low-density a-InGaZnO4 (ρ = 5.24 g/cm³), Ga atom (neighbours O at 1.83, 1.89 and 1.90 Å; H at 1.61 Å; nearest metal Zn at 3.01 Å; 1.61 Å from the defect) at an O vacancy holding two H (charge 0; as two H on metals; the missing O was bonded to 1 In, 1 Ga and 1 Zn; nearest metals Ga at 1.7 Å, Zn at 1.8 Å, In at 2.7 Å, Zn at 2.8 Å and In at 3.5 Å) / r²SCAN ΔSCF (remark: not checked against measurements; a learned potential made the glass) / Ga 2p chemical shift in binding energy, referenced to the average of all Ga sites in the defect-free film 0.01 eV
beta-gallia (space group C2/m, no. 12), pair made of a native O interstitial and a native O interstitial, charge -2, atom: Ga with 5 O at 1.86 to 1.97 Å, 1.9 Å from the defect / PBEsol ΔSCF on r²SCAN geometries (remark: such values missed their lab check, which had only other elements) / Ga 2p XPS chemical shift vs. the equivalent site in the defect-free crystal -0.97 eV / Ga 2p binding energy minus its site-averaged value in the defect-free lattice -0.90 eV